DFT results

Q: What does r²SCAN give for beta-Cr2N (P-31m) (-0.8% uniaxial strain along [0001])?
A: The near-Fermi-level density of states (DOS, window half-width ≈ 0.2 eV) is 0.994 states/eV per atom, the strain energy Es is 0.328 meV per atom and the stress along the uniaxial loading direction (positive for tension) is -1.829 GPa.

Task: estimate the GGA-PBEsol result for Fe6PtNi (Fm-3m) (remark: doubtful).
Answer: near-Fermi-level density of states (DOS, window half-width ≈ 0.2 eV) 1.127 states/eV per atom and spin polarisation of the electronic states near the Fermi level -51.09 %

Q: What does AM05 give for Sn2Si4GeC (Pm, No. 6) (P = 1.5 GPa)?
A: The near-Fermi-level density of states (DOS, window half-width ≈ 0.2 eV) is 0.115 states/eV per atom.

Q: What does HSE give for NiRhTe (F-43m)?
A: The near-Fermi-level density of states (DOS, window half-width ≈ 0.2 eV) is 0.700 states/eV per atom and the average vF is 6.158 10⁵ m/s.

Q: What does SOGGA give for intermetallic Cr2MoCo5 (Cmmm, No. 65)?
A: The near-Fermi-level density of states (DOS, window half-width ≈ 0.2 eV) is 1.208 states/eV per atom.

Q: What does LDA give for LiTiZr2O6 (lithium titanium zirconium oxide) (I4/m, No. 87)?
A: The near-Fermi-level density of states (DOS, window half-width ≈ 0.2 eV) is 0.310 states/eV per atom.

Q: What does optPBE-vdW give for V5Pd (C2/m) (-2.25% biaxial strain in the (001) plane, other dimensions held)?
A: The near-Fermi-level density of states (DOS, window half-width ≈ 0.2 eV) is 0.908 states/eV per atom.

Task: estimate the optPBE-vdW result for CuAgIrBr6 (R3) (+2.4% biaxial strain in the (0001) plane).
Answer: near-Fermi-level density of states (DOS, window half-width ≈ 0.2 eV) 0.918 states/eV per atom

Task: estimate the TASK result for BePb3S3Se (Pmmm, No. 47).
Answer: near-Fermi-level density of states (DOS, window half-width ≈ 0.2 eV) 0.059 states/eV per atom

Task: estimate the MN12-SX result for intermetallic MoRh (P4/mmm, No. 123) (-2.4% (001) biaxial strain).
Answer: near-Fermi-level density of states (DOS, window half-width ≈ 0.2 eV) 0.377 states/eV per atom and average vF 9.963 10⁵ m/s

Task: estimate the LDA result for FeCoPtNi (Pmmm).
Answer: near-Fermi-level density of states (DOS, window half-width ≈ 0.2 eV) 0.798 states/eV per atom, average vF 3.210 10⁵ m/s, spin polarisation of the electronic states near the Fermi level -34.87 %, maximum spin magnetic moment on a single atom 2.740 Bohr magnetons, MAE per atom (> 0 for easy axis) 0.554 meV per atom and MAE per unit volume (positive for easy-axis anisotropy) 7.444 MJ/m³

Task: estimate the PBEsol+SOC result for intermetallic Pd2Co3In3 (P-62m, No. 189).
Answer: near-Fermi-level density of states (DOS, window half-width ≈ 0.2 eV) 1.154 states/eV per atom, maximum spin magnetic moment on a single atom 1.417 Bohr magnetons and magnitude of the largest atomic orbital magnetic moment 0.094 Bohr magnetons

Task: estimate the TPSS result for intermetallic CsKGa2Pb2 (P4mm, No. 99) (remark: doubtful: the k-mesh, or the interpolation on it, may be too coarse).
Answer: near-Fermi-level density of states (DOS, window half-width ≈ 0.2 eV) 0.245 states/eV per atom

Q: What does GGA-PBEsol give for Cd3Se2Te (P-3m1, No. 164)?
A: The near-Fermi-level density of states (DOS, window half-width ≈ 0.2 eV) is 0.271 states/eV per atom.

Q: What does rev-vdW-DF2 give for intermetallic RuIr (P-3m1, No. 164) (remark: doubtful: the average over energy may be far from the value at the Fermi level itself, and can even change the other way)?
A: The near-Fermi-level density of states (DOS, window half-width ≈ 0.2 eV) is 0.891 states/eV per atom.

Task: estimate the r²SCAN result for intermetallic Ta3Ru3Cu4 (P3m1, No. 156).
Answer: near-Fermi-level density of states (DOS, window half-width ≈ 0.2 eV) 0.896 states/eV per atom

Task: estimate the LDA result for intermetallic RhPtAgAl (F-43m, No. 216) (P = 15 GPa).
Answer: near-Fermi-level density of states (DOS, window half-width ≈ 0.2 eV) 0.562 states/eV per atom and average vF 4.504 10⁵ m/s

Task: estimate the LAK result for Ti2Zr2O (P4/mmm) (+0.8% biaxial strain in the (110) plane).
Answer: near-Fermi-level density of states (DOS, window half-width ≈ 0.2 eV) 0.909 states/eV per atom, strain energy Es 1.577 meV per atom and mean in-plane stress σ∥ (positive = tensile) 2.081 GPa

Q: What does r²SCAN give for FeNiF6 (iron nickel fluoride) (R-3, No. 148) (P = 8 GPa)?
A: The near-Fermi-level density of states (DOS, window half-width ≈ 0.2 eV) is 0.237 states/eV per atom, the spin polarisation of the electronic states near the Fermi level is 100 % and the maximum spin magnetic moment on a single atom is 3.973 Bohr magnetons.

Q: What does AM05 give for AlB2-type NbB2 (P6/mmm, No. 191) (+1.5% shear deformation between [11-20] and [0001])?
A: The near-Fermi-level density of states (DOS, window half-width ≈ 0.2 eV) is 0.352 states/eV per atom and the average vF is 8.070 10⁵ m/s.

Task: estimate the r²SCAN+D3(BJ) result for HfTiS2Se2 (P-3m1, No. 164).
Answer: near-Fermi-level density of states (DOS, window half-width ≈ 0.2 eV) 0.204 states/eV per atom

Q: What does GGA-PBEsol give for Cu2BiMnSe4 (I-42m)?
A: The near-Fermi-level density of states (DOS, window half-width ≈ 0.2 eV) is 0.359 states/eV per atom, the spin polarisation of the electronic states near the Fermi level is 92.26 % and the maximum spin magnetic moment on a single atom is 3.663 Bohr magnetons.

Task: estimate the AM05 result for intermetallic PdNi2Al (P4/mmm, No. 123).
Answer: near-Fermi-level density of states (DOS, window half-width ≈ 0.2 eV) 0.962 states/eV per atom, average vF 2.486 10⁵ m/s, spin polarisation of the electronic states near the Fermi level -35.83 % and maximum spin magnetic moment on a single atom 0.289 Bohr magnetons

Task: estimate the r²SCAN result for Sc4As2SbSe (P2/m, No. 10).
Answer: near-Fermi-level density of states (DOS, window half-width ≈ 0.2 eV) 0.282 states/eV per atom

Task: estimate the r²SCAN-L result for Hf5ZrC2P2 (Amm2, No. 38) (+3% (100) biaxial strain).
Answer: near-Fermi-level density of states (DOS, window half-width ≈ 0.2 eV) 0.399 states/eV per atom

Task: estimate the HSE result for V4Si2CN (P-3m1, No. 164).
Answer: near-Fermi-level density of states (DOS, window half-width ≈ 0.2 eV) 0.433 states/eV per atom, isotropic shear modulus μ (Hill approximation) 111.1 GPa, Hill-averaged Young's modulus 288.3 GPa, elastic stiffness coefficient c11 316.1 GPa, elastic stiffness coefficient c12 166.2 GPa and elastic stiffness coefficient c13 204.0 GPa

Task: estimate the vdW-DF-C09 result for intermetallic MnIr3Al2 (P-3m1, No. 164) (P = 10 GPa).
Answer: near-Fermi-level density of states (DOS, window half-width ≈ 0.2 eV) 0.339 states/eV per atom, spin polarisation of the electronic states near the Fermi level 93.85 % and maximum spin magnetic moment on a single atom 3.381 Bohr magnetons

Task: estimate the HSE result for UCo4Sn (F-43m) (+1% uniaxial strain along [111]).
Answer: near-Fermi-level density of states (DOS, window half-width ≈ 0.2 eV) 0.534 states/eV per atom, strain energy Es 0.966 meV per atom and stress along the uniaxial loading direction (positive for tension) 2.263 GPa

Task: estimate the HSEsol result for γ′-NbCo3 (+1.6% strain applied along the [001] axis).
Answer: near-Fermi-level density of states (DOS, window half-width ≈ 0.2 eV) 0.388 states/eV per atom and average vF 5.123 10⁵ m/s

Task: estimate the GGA-PBEsol result for Pd2AuAgSn4 (P-3m1).
Answer: near-Fermi-level density of states (DOS, window half-width ≈ 0.2 eV) 0.376 states/eV per atom

Q: What does GGA-PBEsol give for intermetallic Pt2Cu3Au3 (P2/m, No. 10)?
A: The near-Fermi-level density of states (DOS, window half-width ≈ 0.2 eV) is 0.393 states/eV per atom.

Task: estimate the PBEsol+SOC result for intermetallic MnAu2Ag6 (P-1, No. 2).
Answer: near-Fermi-level density of states (DOS, window half-width ≈ 0.2 eV) 0.349 states/eV per atom, maximum spin magnetic moment on a single atom 3.952 Bohr magnetons and magnitude of the largest atomic orbital magnetic moment 0.014 Bohr magnetons